pristine TiN(100), Mo(CO)6 adsorbed on a full inhibitor layer of trimethoxy(propyl)silane (bound by Si(nPr)(OMe)3 → SiC5H13O2* + CH3O*; 1.7 per nm²), slab cell with a surface area of 1.78 nm²
functional: r2SCAN+rVV10
remark: not checked against measurements
molecular adsorption energy (negative if bound): -0.64 eV

clean a-HfO2 surface, (cyclopentadienyl)tris(dimethylamido)hafnium adsorbed, 1.19 nm² periodic slab, gas held at 10 Pa
functional: transition-state theory on r2SCAN+rVV10
remark: crowded by its periodic images; one patch of a glass that a learned potential made
log10(θ) at adsorption-desorption equilibrium for the intact molecule, 250 °C, reactions ignored: 0.0

methylated amorphous SiO2 (a model of SiOCH), with 2.8 Si-CH3 and 1.4 OH per nm², bis(1-dimethylamino-2-propoxo)copper adsorbed on a full inhibitor layer of (dimethylamino)trimethylsilane (bound by SiMe3(NMe2) + H* → SiC3H9* + C2H7N; 0.7 per nm²), 1.45 nm² cell, gas at 10 Pa
functional: transition-state theory on optB88-vdW//r2SCAN+rVV10
remark: not checked against measurements; one patch of a glass that a learned potential made; the slab may have a lower form; with estimated vibrations
log10(θ) at adsorption-desorption equilibrium for the intact molecule, 250 °C, reactions ignored: -4.4

clean Cu(111), reaction HfCp(NMe2)3 → Hf(C5H5)(NMe2)2* + NMe2* (HfCp(NMe2)3 = (cyclopentadienyl)tris(dimethylamido)hafnium) at a full inhibitor layer of butanoic acid (bound by nPrCOOH → C4H7O2* + ½ H2; 6.1 per nm²), less one molecule per cell,, 1.48 nm² periodic slab, gas held at 10 Pa
functional: transition-state theory on r2SCAN+rVV10
remark: not checked against measurements; a higher saddle may lie on the way; a surface atom is drawn up, over an unknown barrier; an unconfirmed saddle; with estimated vibrations
log10 of the frequency factor for reaction of the adsorbed molecule in s⁻¹ at 250 °C: 9.8
log10[k(250 °C)/s⁻¹] for the adsorbed precursor state reacting: -23.1

amorphous Si3N4 with 4.3 NH2 and 4.3 NH per nm², carrying the product of Ru(PhEt)(Et-chd) → Ru(PhEt)* + Et-chd, H2 adsorbed, slab cell with a surface area of 1.16 nm²
functional: HSE06-D3(BJ)//r2SCAN+rVV10
remark: not checked against measurements; includes a rearrangement of the surface; one patch of a glass that a learned potential made; the precursor's own reaction is doubtful; the reference surface relaxed to a lower form; the slab has a lower form
molecular adsorption energy (negative if bound): -0.20 eV

0.25 ML O(hcp)/Ru(0001) in the (2×2) phase, full inhibitor layer of butanethiol (bound by BuSH → C4H9S* + ½ H2), supercell area 1.76 nm², surface density 5.7 molecules per nm²
functional: r2SCAN+rVV10
surface work function: 3.22 eV

clean W(110), reaction [C4H9S]* + HfCl4 → Cl* + [C4H9S]HfCl3* at a full inhibitor layer of butanethiol (bound by BuSH → C4H9S* + ½ H2; 6.1 per nm²), less one molecule per cell,, 1.48 nm² periodic slab, gas held at 10 Pa
functional: transition-state theory on r2SCAN+rVV10
remark: not checked against measurements; from a constrained structure, not a true saddle; the product can fall back, so it assumes a further step that takes 1 s; the reference layer relaxed to a lower form; the top may be a constrained point on the way into the layer; with estimated vibrations
base-10 logarithm of the per-site net rate in s⁻¹ at 150 °C, assuming no competing reactions: -4.4
base-10 logarithm of the per-site net rate in s⁻¹ at 250 °C, assuming no competing reactions: -3.8
base-10 logarithm of the per-site net rate in s⁻¹ at 350 °C, assuming no competing reactions: -4.5

amorphous Al2O3 film surface with an areal OH density of 7.2/nm², reaction O-H* + MoCl5 → O-MoCl4* + HCl at a full inhibitor layer of phenylphosphonic acid (bound by PhPO3H2 + OH* → PC6H6O3* + H2O; 3.6 per nm²), less one molecule per cell,, slab cell with a surface area of 1.11 nm²
functional: optB88-vdW//r2SCAN+rVV10
remark: not checked against measurements; one patch of a glass that a learned potential made; the slab has a lower form
apparent activation energy relative to the separated reactants: 0.05 eV
E_a from the adsorbed state: 1.25 eV
E_TS(inhibited) − E_TS(uninhibited), each at its best site: 1.28 eV
reaction energy before product desorption, relative to the separated reactants: -0.12 eV
net reaction energy with reactants and products at infinite separation: -0.63 eV

clean Mo(110), reaction C8H17S* + H2 → OctSH + H* at a full inhibitor layer of 1-octanethiol (bound by OctSH → C8H17S* + ½ H2; 5.9 per nm²), slab cell with a surface area of 1.54 nm²
functional: r2SCAN+rVV10
remark: this method missed its lab check on layers' densities and losses
reaction energy before product desorption, relative to the separated reactants: 0.16 eV
net reaction energy with reactants and products at infinite separation: 2.83 eV
product desorption energy: 2.67 eV